{"compound": "Tm5Si3C", "space_group": "P63/mcm", "method": "r2SCAN meta-GGA", "Tm-5d N(EF) per eV per Tm atom": 0.64, "Si-3p N(EF) per eV per Si atom": 0.59, "C-2p N(EF) per eV per C atom": 0.70}